DFT results

formula & theory & remark & migration barrier of the pair of substitutional La and a vacancy on Rh sites [eV] \\
\hline
lanthanum diffusing through bulk rhodium & DFT-PBEsol & the same calculation in r2SCAN missed its lab check & 2.16 \\